Formula, System, Theory, Remark, Result
pristine molybdenum (110) substrate, "surface Mo atom (bonded to 10 Mo, and to F of the adsorbate; 0.1 Å above the adsorbate-free surface's top heavy atom) beside intact adsorbed SiMe3F, surface coverage 0.89 nm⁻²", RPBE ΔSCF on r2SCAN+rVV10 geometries, "its lab check passed, but had no case like this; at best metastable, as a reacted form is lower", "core-level Mo 3d5/2 binding energy (from the Fermi level, calibrated to one measured line) 227.81 eV; core-level Mo 3d5/2 binding-energy shift (relative to the substrate's own line) -0.08 eV"
bare Cu(111), "Mo atom (in F5Mo; bonded to 5 F, and to Cu of the surface) of the adsorbed product of the step MoF6 → MoF5* + F*, coverage 1.14 per nm²", PBEsol ΔSCF on r2SCAN+rVV10 geometries, "its lab check passed, but had no case like this; may be in another magnetic state; its calibration, in a metal, may not carry over; the product may have lower forms; less sure for a transition metal in a compound", "core-level Mo 3d5/2 binding energy (from the Fermi level, calibrated to one measured line) 229.28 eV"